MoPd3 [I4/mmm], same cell size and shape as NbPd3; LDA (VWN); calculated energy gap 0.00 eV